Computed values

crystal  space group  method  result
Ag2B2Se3S  C2  r²SCAN  elastic modulus c44 18.7 GPa; elastic modulus c55 24.0 GPa; elastic modulus c66 26.2 GPa; elastic modulus c15 -11.1 GPa; elastic modulus c25 5.3 GPa; elastic modulus c35 -0.5 GPa
Ba3V2O3S4  P63  r2SCAN and PBEsol+U  elastic modulus c11 72.5 GPa; elastic modulus c12 41.3 GPa; elastic modulus c13 31.6 GPa; elastic modulus c33 90.3 GPa; elastic modulus c44 23.0 GPa
10H-zinc sulfide  -  r²SCAN  elastic modulus c11 130 GPa; elastic modulus c12 60.2 GPa; elastic modulus c13 45.3 GPa; elastic modulus c33 147 GPa; elastic modulus c44 30.8 GPa
lacunar spinel GeV4S8  -  r2SCAN+U and PBEsol+U  elastic modulus c11 104 GPa; elastic modulus c12 43.7 GPa; elastic modulus c13 33.4 GPa; elastic modulus c22 106 GPa; elastic modulus c23 35.9 GPa; elastic modulus c33 109 GPa
half-Heusler ThPtSn  -  r²SCAN  elastic modulus c11 198 GPa; elastic modulus c12 76.9 GPa; elastic modulus c44 38.0 GPa
RuOF3  P212121  r2SCAN and HSE06  elastic modulus c11 43.7 GPa; elastic modulus c12 23.8 GPa; elastic modulus c13 8.0 GPa; elastic modulus c22 132 GPa; elastic modulus c23 36.2 GPa; elastic modulus c33 85.8 GPa
YAgTe2  P-42_1m  r2SCAN+rVV10 and r2SCAN  elastic modulus c11 69.7 GPa; elastic modulus c12 34.1 GPa; elastic modulus c13 38.5 GPa; elastic modulus c33 64.0 GPa; elastic modulus c44 27.0 GPa; elastic modulus c66 38.7 GPa
MgZn3S4  I-42m  r²SCAN  elastic modulus c11 97.9 GPa; elastic modulus c12 61.3 GPa; elastic modulus c13 61.5 GPa; elastic modulus c33 97.7 GPa; elastic modulus c44 43.2 GPa; elastic modulus c66 43.1 GPa
MnFe(PO4)2  Pmn2_1  r2SCAN+U and HSE06  elastic modulus c11 164 GPa; elastic modulus c12 -8.8 GPa; elastic modulus c13 -1.2 GPa; elastic modulus c22 148 GPa; elastic modulus c23 36.7 GPa; elastic modulus c33 118 GPa
rhodium tetrafluoride  Fdd2  PBEsol+U  elastic modulus c44 22.6 GPa; elastic modulus c55 18.0 GPa; elastic modulus c66 44.5 GPa
K2SrP4O12  I-4  r²SCAN  elastic modulus c16 -2.2 GPa
HgBeS2  Pna21  r²SCAN  elastic modulus c11 115 GPa; elastic modulus c12 56.0 GPa; elastic modulus c13 41.9 GPa; elastic modulus c22 127 GPa; elastic modulus c23 49.4 GPa; elastic modulus c33 152 GPa
ordered In0.25Ga0.75N  P3m1  r²SCAN  elastic modulus c11 304 GPa; elastic modulus c12 117 GPa; elastic modulus c13 96.3 GPa; elastic modulus c33 365 GPa; elastic modulus c44 74.4 GPa; elastic modulus c14 -0.7 GPa
Hg3AsSe4I  P6_3mc  r2SCAN+rVV10 and r2SCAN  elastic modulus c11 67.9 GPa; elastic modulus c12 28.1 GPa; elastic modulus c13 17.7 GPa; elastic modulus c33 24.6 GPa; elastic modulus c44 11.1 GPa
Rb2Bi2(SeO3)3F2  Cm  r²SCAN  elastic modulus c46 -0.3 GPa
Ca2GaRhO5  Cmc2_1  r²SCAN  elastic modulus c11 279 GPa; elastic modulus c12 81.6 GPa; elastic modulus c13 52.6 GPa; elastic modulus c22 333 GPa; elastic modulus c23 97.4 GPa; elastic modulus c33 114 GPa
CuAl2AsSe2  I-4m2  r²SCAN  elastic modulus c11 132 GPa; elastic modulus c12 32.9 GPa; elastic modulus c13 57.2 GPa; elastic modulus c33 101 GPa; elastic modulus c44 44.3 GPa; elastic modulus c66 22.1 GPa
CaY2ZrO6  R3  r²SCAN  elastic modulus c11 263 GPa; elastic modulus c12 130 GPa; elastic modulus c13 85.6 GPa; elastic modulus c33 179 GPa; elastic modulus c44 64.7 GPa; elastic modulus c14 8.6 GPa
ZnSnAsP  Cc  r²SCAN  elastic modulus c46 0.1 GPa
MnC6N2H4Br2  P2_1  r2SCAN+rVV10 and HSE06  elastic modulus c44 17.0 GPa; elastic modulus c55 3.0 GPa; elastic modulus c66 3.8 GPa; elastic modulus c15 0.2 GPa; elastic modulus c25 -0.4 GPa; elastic modulus c35 -0.9 GPa
Te2SO4F6  P2_12_12_1  r²SCAN  elastic modulus c11 17.3 GPa; elastic modulus c12 7.1 GPa; elastic modulus c13 8.1 GPa; elastic modulus c22 26.7 GPa; elastic modulus c23 15.4 GPa; elastic modulus c33 24.1 GPa
InAl2F9  P321  r²SCAN  elastic modulus c11 62.2 GPa; elastic modulus c12 -31.0 GPa; elastic modulus c13 31.4 GPa; elastic modulus c33 173 GPa; elastic modulus c44 69.9 GPa; elastic modulus c14 -27.1 GPa
Pb2Sb2O7  Ima2  r²SCAN  elastic modulus c44 59.5 GPa; elastic modulus c55 91.3 GPa; elastic modulus c66 79.8 GPa
LaSiBO5 stillwellite  P3_1  r²SCAN  elastic modulus c11 225 GPa; elastic modulus c12 78.9 GPa; elastic modulus c13 123 GPa; elastic modulus c33 275 GPa; elastic modulus c44 70.1 GPa; elastic modulus c14 -3.9 GPa